Simulation summary

Compound  Space group  System  Theory  Remark  Result
appearance of Cl⁺ from gaseous TiCl4(PH3) under electron impact (co-products: TiCl3(PH3) + 2 e⁻)  -  -  CCSD(T)//ωB97X-D3(BJ)  not checked against measurements; some of this molecule's thresholds have a large triples correction  reaction threshold energy from thermochemistry at 0 K 16.31 eV
N on hfac-precovered Ru(0001) (1.3 hfac nm⁻²)  -  1.59 nm² cell, hfac: hexafluoroacetylacetonate  optB88-vdW//rev-vdW-DF2  the same calculation in rev-vdW-DF2 missed its lab check on clean surfaces; the clean surface's cell may differ in width  change in adsorption energy relative to the clean surface (positive = weaker binding) -0.05 eV
reaction Ir(MeCp)(chd)* → Ir(chd)* + (MeCp)* on Ir(111) precovered with 7.4 O per nm²  -  1.61 nm² cell, chd: 1,3-cyclohexadiene  RPBE//rev-vdW-DF2  the path may rise further; any barrier to entering the layer is left out; only an estimate, as no saddle converged  energy of the activated complex relative to the reactant in the gas phase 1.78 eV
In-Zn-O in the amorphous phase (In:Zn at. ratio 2:1)  -  In atom (bonded to 5 O; 3.17 Å from the defect) at interstitial H (charge +1; as a hydroxyl; nearest metals Zn at 2.4 Å, In at 2.8 Å, In at 2.8 Å, In at 2.9 Å and In at 3.2 Å)  r2SCAN meta-GGA  not checked against measurements; a learned potential made the glass; without the cell's charged background, about 0.2 eV higher per unit of positive charge; with the core hole its sign may differ  In 1s BE shift (initial state only) vs. mean In BE of the defect-free film 0.23 eV; ΔE_B(In 1s, initial state) with respect to the same site in the defect-free cell 0.06 eV
half-monolayer (2×1) phase of O in triply coordinated sites on W(110)  -  Cl atom (bonded to 3 W of the surface) of the adsorbed product of the step MoO2Cl2 → MoO2Cl* + Cl*, surface coverage 0.88 nm⁻²  r2SCAN ΔSCF on r2SCAN+rVV10 geometries  not checked against measurements; the product may have lower forms  Cl 2p3/2 BE shift (after adding the work function of the surface without adsorbates, reference: Cl attached to Mo in MoO2Cl2 vapor) -2.29 eV; Cl 2p3/2 BE shift, initial-state part (adsorbate-free surface WF added, reference: Cl bonded to Mo in gas-phase MoO2Cl2) 0.53 eV; Cl 2p3/2 BE shift due to final-state effects, referenced to Cl bound to Mo in MoO2Cl2 vapor (WF of the adsorbate-free surface added to the BE) -2.82 eV
CaMgSi2O6 in non-crystalline form  -  reaction Mg-O + HF → Mg-F + H-O of one molecule with one Mg-O bond, at one 1.92 Å bond picked for a low transition state, with the attacked Mg bonded to 5 O, and the leaving O to 1 Si, 1 Mg and 1 Ca at angles of 119° and 131° to the bond, before the molecule comes  r2SCAN+rVV10  a learned potential made the glass  net atomic charge on the attacked Mg (Bader) 1.69 e; Bader effective charge of the departing O atom -1.60 e
reaction Si3H8* → SiH3SiH2* + SiH3* on Si-terminated Mo3Si(110) whose surface already holds 3.7 N(CH3)2 per nm²  -  supercell area of 1.35 nm²  harmonic transition-state theory on rev-vdW-DF2  this method missed its lab check on clean surfaces' barriers; the layer rearranges into a higher form than its reference, and a lower one may exist; the search may have missed a lower arrangement of the layer  log10(s_r) at 300 °C, with s_r the reactive sticking coefficient without blocking by the layer 0.0
(100) facet of LiF  -  ligand transfer F* + BF2Cl → Cl* + BF3, which hands Cl to a top Li atom (originally bonded to 5 F), 1.18 nm² supercell  r2SCAN+rVV10  this method missed its lab check on barriers; a lower path may exist; the product has a lower form; the saddle may be that of another motion  overall barrier height with desorption, max(E_j − E_i) for state j after state i 2.37 eV
(11-20) face of alpha-AlF3  -  ligand transfer F* + AlCl(CH3)2 → CH3* + AlFCl(CH3), which hands CH3 to a top Al atom (originally bonded to 5 F), 1.39 nm² supercell  r2SCAN+rVV10  this method missed its lab check on barriers; a higher saddle may lie on the way; a lower path may exist; a more strongly bound state lies off this path  overall barrier height with desorption, max(E_j − E_i) for state j after state i 2.47 eV
amorphous In-Ga-Zn oxide (In:Ga:Zn = 3:2:1)  -  O atom (neighbours Ga at 1.83 Å (which has 4 O), Zn at 1.94 Å (4 O), In at 2.35 Å (6 O), In at 2.50 Å (6 O); 2.53 Å from the defect) at an O vacancy (charge +2; the missing O was bonded to 2 In and 1 Ga; nearest metals Ga at 2.3 Å, In at 2.5 Å, In at 2.6 Å, Zn at 2.9 Å and In at 3.1 Å), 1 eV broadening, energy scale calibrated to ZnO's measured peak  LAK with a full core hole on r2SCAN geometries  not checked against measurements; a learned potential made the glass  O K-edge absorption cross section at the 1st of 2 peaks 1.10 Mb; maximum cross-section σ_max of O K-edge absorption peak 2 of 2 0.44 Mb
TiN  Fm-3m  cleavage through a sheet of Ir on Ti sites in the (100) plane, 2.79 Ir per nm² or 1 per 4 primitive cells of the plane, neutral cell, cut between atomic planes 2.12 Å apart, with Ti and N outermost on both sides, with Ir on the relaxed surface after cleaving  r2SCAN meta-GGA  may depend on the slab's thickness  WF (of the face with Ir) 3.80 eV
gas-phase ion-pair formation e⁻ + MoO2(NMe2) → MoO2⁻ + NMe2⁺ (rearranged) + e⁻  -  -  ωB97M-V//ωB97X-D3(BJ)  not checked against measurements  reaction threshold energy from thermochemistry at 0 K 7.49 eV
aminated (001) surface of monoclinic HfO2 with 3.8 bridging NH2 and 3.8 bridging OH groups per nm²  -  O atom (bonded to H and C; donating an H bond to N, donating an H bond to O) of intact adsorbed acetylacetone (enol), surface coverage 0.95 nm⁻²  r2SCAN+rVV10  the surface is metastable, as it has a lower form; at best metastable, as a reacted form is lower  d_O-H 0.99 Å; d_O-C 1.32 Å; H···N hydrogen-bond length (as donor) 2.26 Å; H···O hydrogen-bond length (as donor) 1.76 Å; height z (z = 0 at the top heavy atom of the adsorbate-free surface) 1.9 Å
α-tin monoxide  -  oxygen vacancy defect adjacent to a potassium-on-tin substitution, charge +1, atom: Sn with 4 O at 2.14 to 2.50 Å, 4.4 Å from the defect  r2SCAN ΔSCF  such values missed their lab check, which had only other elements  Sn 3d binding energy shift with respect to the pristine bulk 0.24 eV; initial-state term of ΔE_B(Sn 3d) (defective minus perfect crystal) 0.26 eV; final-state contribution to the Sn 3d core-level shift relative to the perfect crystal -0.02 eV
V_N + 2H defect close to the Si3N4/Si(001) interface  -  2.1 Å into the a-Si3N4 from interface 1  r2SCAN meta-GGA  one site in one model; a metastable level in HSE06; the same calculation in HSE06 missed its lab check  +1/0 CTL with respect to the VBM of Si 0.19 eV
single interstitial W atom in a-Si4O5N2  -  q = +2, average of the lowest-energy sites of the cells  r2SCAN meta-GGA  this method missed its lab check; a learned potential made the glass  minimum interatomic distance to W 1.96 Å